Computed values

[transition-state theory on rev-vdW-DF2//r²SCAN+rVV10] a-SiO₂ slab with 4.1 surface OH per nm², reaction [C2H3O2]* + MoOF4 → F* + [C2H3O2]MoOF3 at a full inhibitor layer of acetic acid (bound by AcOH + OH* → C2H3O2* + H2O; 3.4 per nm²), 1.45 nm² slab cell, gas phase at 10 Pa (remark: not checked against measurements; from a constrained structure, not a true saddle; one patch of a glass that a learned potential made; the slab has a lower form; with estimated vibrations): activation energy of the reaction from the adsorbed state, from the local Arrhenius slope at 400 °C = 0.72 eV, log10 of the surface reaction rate constant relative to the adsorbed state, k in s⁻¹, T = 400 °C = 7.9, log10 kr (reverse reaction, kr in s⁻¹) at 400 °C = 7.1, log10 of the fraction of impinging molecules that react at 400 °C = -3.6